When hydrogen diffusion from below toward the Pt(111) surface (2.1 H nm⁻², initial state: lowest-energy site 2.15–4.3 Å deep, final state: lowest-energy site ≤ 2.15 Å deep) is calculated with RPBE on rescaled rev-vdW-DF2 geometries (remark: not checked against measurements; not the effective barrier, as the route passes a lower minimum that would trap the atom), the energy of the saddle point relative to the starting site (without zero-point energy) is 0.04 eV.
We ran BEEF-vdW on rescaled rev-vdW-DF2 geometries on outward diffusion of O at the Ni/Si-terminated NiSi(010) surface (axes b < a < c, the most weakly bound atom of an adsorbed layer of 5.2 O atoms/nm² (3 per cell), with the others left on the surface, from its most stable site 2.15 to 4.3 Å deep to that up to 2.15 Å deep) (remark: not checked against measurements; metastable, as a structure with a displaced host atom lies lower; a whole plane shifted sideways, so it may depend on the slab's size; the saddle leads to a state with a displaced host atom; not the effective barrier, as the route passes a lower minimum that would trap the atom) and found that its energy of the saddle point relative to the starting site (without zero-point energy) is 0.47 eV.
We ran r2SCAN+rVV10 on rescaled rev-vdW-DF2 geometries on inward migration of sulfur at the Si/Ti-terminated (210) surface of TiSi (axes b < c < a, 1.0 S atoms/nm², from its most stable site up to 2.15 Å deep to that 2.15 to 4.3 Å deep) (remark: not checked against measurements; metastable, as a structure with a displaced host atom lies over 1 eV lower; the saddle leads to a state with a displaced host atom; not the effective barrier, as the route passes a lower minimum that would trap the atom) and found that its energy of the saddle point relative to the starting site (without zero-point energy) is 1.22 eV.
We ran RPBE on rescaled rev-vdW-DF2 geometries on Si migration toward the Al-terminated (110) face of Al3Ta from below (1.4 Si atoms/nm², from the most stable site 2.15–5 Å below the surface to the most stable surface site) (remark: not checked against measurements; metastable, as a structure with a displaced host atom lies over 1 eV lower; the saddle leads to a state with a displaced host atom; not the effective barrier, as the route passes a lower minimum that would trap the atom) and found that its energy of the saddle point relative to the starting site (without zero-point energy) is 0.37 eV.
We ran r2SCAN+rVV10 on rescaled rev-vdW-DF2 geometries on inward migration of fluorine at the Co/Si-terminated (100) surface of CoSi (most weakly bound atom of a 5.1 atoms/nm² F adlayer (4 per cell), the rest remaining adsorbed, from its most stable subsurface site within 2.15 Å of the surface to its most stable site at a depth of 2.15–4.3 Å) (remark: not checked against measurements; the slab may have a lower magnetic state; the saddle leads to a state with a displaced host atom; not the effective barrier, as the route passes a lower minimum that would trap the atom) and found that its energy of the saddle point relative to the starting site (without zero-point energy) is 1.71 eV.
We ran BEEF-vdW on rescaled rev-vdW-DF2 geometries on N migration toward the surface in the Si/Ti-terminated C54-TiSi2(131) slab (axes a < b < c, 1.4 N atoms/nm², from its most stable site 2.15 to 4.3 Å deep to that up to 2.15 Å deep) (remark: not checked against measurements; not the effective barrier, as the route passes a lower minimum that would trap the atom) and found that its energy of the saddle point relative to the starting site (without zero-point energy) is 0.73 eV.
We ran BEEF-vdW on rescaled rev-vdW-DF2 geometries on outward hopping of H atoms at the CoSi2(110) surface with Co/Si termination (1.2 H nm⁻², initial state: lowest-energy site 2.15–4.3 Å deep, final state: lowest-energy site ≤ 2.15 Å deep) (remark: not checked against measurements; not the effective barrier, as the route passes a lower minimum that would trap the atom) and found that its energy of the saddle point relative to the starting site (without zero-point energy) is 0.20 eV.
When outward diffusion of S at the Al/Ru-terminated RuAl(110) surface (1.3 S atoms/nm², from its most stable site 2.15 to 4.3 Å deep to that up to 2.15 Å deep) is calculated with rev-vdW-DF2 (remark: not checked against measurements; metastable, as a structure with a displaced host atom lies lower; the saddle leads to a state with a displaced host atom; not the effective barrier, as the route passes a lower minimum that would trap the atom), the energy of the saddle point relative to the starting site (without zero-point energy) is 0.76 eV.
We ran rev-vdW-DF2 on outward diffusion of N at the stepped Mo(321) surface (the most weakly bound atom of an adsorbed layer of 5.4 N atoms/nm² (3 per cell), with the others left on the surface, from its most stable site up to 2.15 Å deep to that on the surface) (remark: not checked against measurements; a whole plane shifted sideways, so it may depend on the slab's size; the highest saddle may be that of a move along the surface; the saddle leads to a state with another adatom moved; not the effective barrier, as the route passes a lower minimum that would trap the atom) and found that its energy of the saddle point relative to the starting site (without zero-point energy) is 0.65 eV.